First-principles data

BEEF-vdW (VASP, free layers: 2, k points: 12, layers: 4, spin orbit: False) predicts that O* on the Os(0001)-supported Rh monolayer with -1.3% applied strain has an adsorption energy of atomic oxygen at 1/4 monolayer coverage of -1.72 eV and a surface-normal vibrational wavenumber of O at 1/4 ML of 460 cm-1.
the mean of r2SCAN and BEEF-vdW gives oxygen on the (111) face of palladium with a layer of platinum just beneath the top atomic layer an adsorption energy of atomic oxygen at 1/4 monolayer coverage of -1.34 eV, a surface-normal vibrational wavenumber of O at 1/4 ML of 459 cm-1 and an energy to exchange the top two layers with adsorbed oxygen of 0.11 eV per atom.
the mean of r2SCAN and BEEF-vdW gives O* on +1%-strained Ir_ML/Rh/Ir(111) an adsorption energy of atomic oxygen at 1/4 monolayer coverage of -1.76 eV, a work-function change Δφ at 1/4 monolayer of 0.15 eV and an energy to exchange the top two layers with adsorbed oxygen of -0.18 eV per atom.
the mean of r2SCAN and BEEF-vdW gives O* on the Pt(111)-supported Ir monolayer with +4% applied strain an adsorption energy of atomic oxygen at 1/4 monolayer coverage of -2.63 eV, a work-function change Δφ at 1/4 monolayer of -0.07 eV and an energy to exchange the top two layers with adsorbed oxygen of 0.13 eV per atom.